First-principles data

Hg4CdSe2Te3 (Imm2)
functional: PBEsol+D3(BJ)
remark: doubtful: it includes the strain energy of another functional's geometry
formation energy from the elements: -0.12 eV atom⁻¹